Q: What does r2SCAN+rVV10 give for HfSn2S6 (space group P-31m, no. 162)?
A: The net magnetic moment is 0.0 μB per atom.